When Nb<sub>2</sub>Pd [#69] is calculated with r2SCAN+rVV10, the density is 9.71 g/cm³, the energy above competing phases is -10 meV/atom, the cohesive energy is 6.21 eV/atom and the states at Fermi level is 0.65 per eV per atom.